First-principles data

PBEsol on rescaled r2SCAN geometries predicts that helium at an interstitial site in Ta2N (P-31m) (another low site, He next to 4 Ta and 1 N, 1.72 Å from the nearest ideal Ta site) (remark: not checked against measurements) has an E − E_ref (no ZPE, ref. = most stable site in r2SCAN, with He adjacent to 3 Ta + 3 N) of -0.04 eV.